Task: estimate the DFT-r2SCAN result for calcium hafnium vanadium oxide (CaHfV2O8) (I-4m2).
Answer: wavenumber shift per unit pressure of the highest-lying mode 5.6 cm-1/GPa, Gruneisen parameter of the highest phonon mode 0.90, min. Grüneisen γ (modes ≥ 50 cm-1) -9.7 and bulk modulus B 150 GPa

Task: estimate the r²SCAN+U result for cobalt tantalum oxide (CoTa2O6) (P42/mnm) (600 K).
Answer: force from third-order IFCs as % of that from second-order IFCs at classical thermal displacements 20, percentage of the inverse lifetime of heat-carrying phonons due to four-phonon collisions 21 and percent of lattice heat conduction due to interband phonon tunneling 26

Q: What does r²SCAN and r²SCAN+rVV10 give for cesium erbium zinc telluride (CsErZnTe3) (Cmcm)?
A: The largest ωLO among the polar modes is 199 cm^-1.

Q: What does r²SCAN+rVV10 give for barium strontium telluride (BaSrTe2) (P4/mmm) (300 K)?
A: The median free path ℓ of the phonons that carry heat is 30 nm, the median group velocity vg of the heat carriers is 1.7 km s⁻¹ and the median τph (heat carriers) is 15 ps.

Q: What does r²SCAN+rVV10 give for Zr2Se3S3 (Pm) (at 300 K)?
A: The force from third-order IFCs as % of that from second-order IFCs at classical thermal displacements is 17, the percentage of the inverse lifetime of heat-carrying phonons due to four-phonon collisions is 7 and the percent of lattice heat conduction due to interband phonon tunneling is 1.

Q: What does HSE06+SOC give for p-type conduction in glaserite-type K3Na(SeO4)2 (remark: The holes are so heavy that they may hop rather than move in bands, which the calculation assumes)?
A: The thermopower S with 1e+18 carriers/cm³ at 300 K is 817 μV K⁻¹, the thermopower S with 1e+19 carriers/cm³ at 300 K is 619 μV K⁻¹, the thermopower S with 1e+20 carriers/cm³ at 300 K is 420 μV K⁻¹ and the thermopower S with 1e+21 carriers/cm³ at 300 K is 222 μV K⁻¹.

Q: What does HSE06+SOC give for holes in elpasolite Rb2KGaF6 (Fm-3m) (remark: The holes are so heavy that they may hop rather than move in bands, which the calculation assumes)?
A: The maximum power factor divided by relaxation time at 300 K is 16 ×10¹⁰ W/(m K² s), the maximum power factor divided by relaxation time at 600 K is 16 ×10¹⁰ W/(m K² s) and the maximum power factor divided by relaxation time at 900 K is 15 ×10¹⁰ W/(m K² s).

Task: estimate the DFT-r2SCAN result for lanthanum indium oxide (LaInO3) (P21/m).
Answer: mean La on-site force constant 178 N/m, mean In on-site force constant 292 N/m and mean O on-site force constant 154 N/m